Q: What does DFT-PBEsol give for tetragonal MoO2 (+1.5% biaxial strain in the (110) plane)?
A: The magnetic moment is 0.65 μB/atom.

Task: estimate the DFT-r2SCAN result for Co7Au [Fm-3m, no. 225].
Answer: magnetic moment 1.64 μB/atom